Simulation summary

formula  space group  case  functional  remark  height of the crossing point above the initial-state minimum in the configuration coordinate diagram, electron capture at q = 0 [eV]
monoclinic HfO2  P21/c  Al on Hf's site, net spin 1 μB at charge 0 and 0 μB at charge -1  DFT (r2SCAN)  the same atoms are lower as another defect; such barriers missed their lab check, and real ones can be far lower  2.44